{"formula": "LaMgAu₂Ga₂", "sg": "No. 164", "xc": "r²SCAN", "energy width ΔE of the hyperbolic window [eV]": 0.00, "interband ε2 averaged over 800–2500 nm": 29}
{"formula": "La2Ag3In4Ga", "sg": "P-4m2", "xc": "r²SCAN", "energy width ΔE of the hyperbolic window [eV]": 0.00, "interband ε2 averaged over 800–2500 nm": 30}
{"formula": "Zr₄RhAg", "sg": "No. 123", "xc": "r²SCAN", "energy width ΔE of the hyperbolic window [eV]": 0.00, "interband ε2 averaged over 800–2500 nm": 43}
{"formula": "Ca₅Mg₃", "sg": "No. 65", "xc": "r²SCAN", "energy width ΔE of the hyperbolic window [eV]": 0.00, "interband ε2 averaged over 800–2500 nm": 31}
{"formula": "Li₃Mg₄Cu", "sg": "No. 123", "xc": "r²SCAN", "energy width ΔE of the hyperbolic window [eV]": 0.00, "interband ε2 averaged over 800–2500 nm": 10}
{"formula": "Hf₂SeS₂", "sg": "No. 71", "xc": "r²SCAN", "energy width ΔE of the hyperbolic window [eV]": 0.57, "interband ε2 averaged over 800–2500 nm": 7.1}
{"formula": "La2MgAlO6", "sg": "R-3", "xc": "r²SCAN", "energy width ΔE of the hyperbolic window [eV]": 0.00, "interband ε2 averaged over 800–2500 nm": 4.8}
{"formula": "SrCeTi₂O₆", "sg": "No. 121", "xc": "r2SCAN+U", "energy width ΔE of the hyperbolic window [eV]": 0.00, "interband ε2 averaged over 800–2500 nm": 1.0}